Simulation summary

MgIn₂Hf₃Ir₆ (space group No. 71) was studied in r2SCAN meta-GGA, where its energy of formation equals -0.79 eV per atom.
Within r2SCAN+D3(BJ), InGaAs2 (space group Pmc21) (remark: doubtful: it includes the strain energy of another functional's geometry) is found to have an energy of formation of -0.38 eV per atom.
Within SOGGA, WAl₅ (space group No. 155) is found to have an energy of formation of -0.14 eV per atom.
Within PET-OMat-S (machine-learned potential), MgInGaTe₄ (space group No. 82) is found to have an energy of formation of -0.50 eV per atom.
Within r2SCAN meta-GGA, TiGaAl (space group No. 129) is found to have an energy of formation of -0.38 eV per atom.
Within r2SCAN+SOC, Ti4RhCu (space group Cmmm) is found to have an energy of formation of -0.39 eV per atom.
Within DFT-LDA, TaNbMo₂ (space group No. 123) is found to have an energy of formation of -0.17 eV per atom.
K₂TiRuC₆ (space group No. 225) was studied in HSE06 hybrid DFT, where its energy of formation equals 1.77 eV per atom.
Ga₂B₄N₃P₃ (space group No. 21) was studied in DFT (PBEsol), where its energy of formation equals -0.31 eV per atom.
Within DFT-LDA, Cu2ZrCl6 (space group R-3) is found to have an energy of formation of -1.44 eV per atom.
Within DFT-LDA, Cs₂FeGeTe₄ (space group No. 121) is found to have an energy of formation of -0.43 eV per atom.
LaN₂ (space group No. 139) was studied in DFT (PBEsol), where its energy of formation equals -0.99 eV per atom.